{"formula": "amorphous oxide of Ga and Zn in the atomic ratio 5:1", "case": "O atom (bonded to 2 Ga and 1 Zn; 3.79 Å from the defect) at an O vacancy with one H 4.0 Å away (charge +1; as H on metal; the missing O was bonded to 3 Ga; the metals nearest to the vacant site are Ga at 1.7 Å, Ga at 2.1 Å, Ga at 2.4 Å, Ga at 3.0 Å and Ga at 3.4 Å)", "xc": "HSE06 on r²SCAN geometries", "remark": "such values missed their lab check; a learned potential made the glass; includes a lasting rearrangement of the glass", "quadrupole coupling C_Q of ¹⁷O [MHz]": 5.43}
{"formula": "amorphous oxide of Ga and Zn in the atomic ratio 1:5", "case": "O atom (bonded to 4 Zn at 1.91 to 2.07 Å), melt-quench model no. 4, without defects", "xc": "r²SCAN with semicore states", "remark": "such values missed their lab check; a learned potential made the glass", "quadrupole coupling C_Q of ¹⁷O [MHz]": -2.13}